- theta-Al2O3 [C2/m], N on O's site next to a vacancy of Al, charge -3, spin 1/2, on the Al site with 4 O at a mean 1.77 Å and the O site with 3 Al at a mean 1.83 Å, about Cs symmetry, nucleus: Al with 5 O at 1.87 to 2.06 Å and 1 N at 1.92 Å, 1.92 Å from the atom with the most spin, mean of 2 alike: r2SCAN on HSE06 geometries (remark: the isotropic part lacks core polarization) isotropic ²⁷Al HFCC -31.1 MHz, ²⁷Al dipolar hyperfine coupling b (A∥ = a_iso + 2b) 2.12 MHz
- AlN, complex of C at the N position and Zr at the Al position, charge +1, spin 1/2, about C3v symmetry, nucleus: Al with 4 N at 1.89 to 1.90 Å, 2.87 Å from the atom with the most spin: DD-PBE0 on HSE06 geometries (remark: the isotropic part lacks core polarization) isotropic ²⁷Al HFCC 6.54 MHz, ²⁷Al dipolar hyperfine coupling b (A∥ = a_iso + 2b) 0.34 MHz